Simulation summary

BrPSn (P3m1) by r2SCAN+D3(BJ) -> E$_{form}$ -0.28 eV atom⁻¹
B$_6$N$_5$Sb (Cm) by SCAN (remark: doubtful: it includes the strain energy of another functional's geometry) -> E$_{form}$ -0.53 eV atom⁻¹
VFe2Ni (R-3m) by DFT (PBE) -> E$_{form}$ -0.10 eV atom⁻¹
HfNiSi4 (R-3m) by DFT (PBE) (remark: doubtful: it includes the strain energy of another functional's geometry) -> E$_{form}$ -0.33 eV atom⁻¹
O$_6$Pb$_2$SnTi (Pmm2) by DFT (PBE) (remark: doubtful: it includes the strain energy of another functional's geometry) -> E$_{form}$ -1.81 eV atom⁻¹
BaHSiY (P-6m2) by DFT (PBEsol) -> E$_{form}$ -0.48 eV atom⁻¹
Co$_2$Mg$_{11}$ (I-43m) by AM05 (remark: doubtful: it includes the strain energy of another functional's geometry) -> E$_{form}$ 0.09 eV atom⁻¹
GeHfSi$_3$Ti (C2) by DFT (LDA) (remark: doubtful: it includes the strain energy of another functional's geometry) -> E$_{form}$ -0.57 eV atom⁻¹
Fe$_6$MnPdPt$_2$ (P4mm) by DFT (PBEsol) -> E$_{form}$ -0.04 eV atom⁻¹
ordered Cs$_{0.5}$K$_{0.5}$Cl (Cmcm) by SCAN (remark: doubtful: it includes the strain energy of another functional's geometry) -> E$_{form}$ -2.20 eV atom⁻¹
Ge$_2$MgSb$_4$Sn (Cm) by r2SCAN+rVV10 (remark: doubtful: it includes the strain energy of another functional's geometry) -> E$_{form}$ 0.11 eV atom⁻¹
Ag$_2$InSb (P4/mmm) by DFT (PBEsol) -> E$_{form}$ 0.08 eV atom⁻¹
HfNbSe$_2$Te$_2$, isolated sheet by DFT (PBE) -> E$_{form}$ -0.82 eV atom⁻¹
Ba$_4$Cr$_6$MoO$_{16}$ (Fmm2) by PBE+U -> E$_{form}$ -2.38 eV atom⁻¹
ordered Mg$_{0.25}$Hg$_{0.75}$Te (Cm) by DFT (r2SCAN) (remark: doubtful: it includes the strain energy of another functional's geometry) -> E$_{form}$ -0.39 eV atom⁻¹
Cr$_3$Ge$_2$Mo$_3$ (R32) by DFT (r2SCAN) -> E$_{form}$ 0.01 eV atom⁻¹